First-principles data

HSE06+D3 predicts that a sheet of Hf4SSe6Te (Cm) (2 layers) has a mean NN distance of 2.642 Å, a separation of the outermost nuclei along the surface normal of 9.948 Å and an average layer-to-layer distance of 6.486 Å.